{"compound": "calcium rhodium indium germanide (Ca3RhIn3Ge2)", "space_group": "P-62m, #189", "system": "(10-10)-oriented surface, 19.0 Å thick film", "method": "SOGGA", "theoretical band gap [eV]": 0.00}
{"compound": "Zr-Al compound Zr2Al3", "space_group": "P4/m, #83", "system": "(110)-oriented surface, 14.0 Å thick film", "method": "HSE06", "remark": "doubtful: it includes the strain energy of another functional's geometry", "surface energy [J/m²]": 2.26}